{"formula": "Rb6HgS4", "sg": "P63mc", "case": "N substituting for S (8-fold site), 1 in 16", "xc": "LDA", "remark": "doubtful: it includes the strain energy of another functional's geometry", "substitution energy [eV]": 4.53}
{"formula": "Ba₄SbS₂", "sg": "Cmcm", "xc": "PET-OMat-S (machine-learned potential)", "volume [Å³/atom]": 39.3}
{"formula": "TaMoN", "sg": "P4/nmm", "case": "selenium at the nitrogen position, 1 out of 8", "xc": "r²SCAN+D3(BJ)+SOC", "density of states within about 0.4 eV of the Fermi level [states/eV per atom]": 0.265}
{"formula": "CdAt₃", "sg": "C2", "case": "bromine at the astatine position (site 1 of 4), 1 out of 24", "xc": "GGA-PBEsol", "substitution energy [eV]": -0.53}
{"formula": "Co₃Ni", "sg": "Pmmn", "xc": "PBEsol+DMFT", "largest lasting moment of a d shell in the paramagnet [μB]": 0.896, "largest instantaneous moment of a d shell [μB]": 1.646, "mass enhancement of the quasiparticles": 2.380}
{"formula": "TiNi2Al5", "case": "(100) film, about 8 Å thick (on the ordered crystal's own axes), with Ru for the outermost Al", "xc": "GGA-PBEsol", "work function [eV]": 4.81}
{"formula": "LaAgZn₂", "sg": "Pnma", "xc": "GGA-PBEsol", "computed band gap [eV]": 0.00}
{"formula": "NiAu5", "sg": "C2/m", "xc": "r²SCAN", "density of states within about 0.2 eV of the Fermi level [states/eV per atom]": 0.418}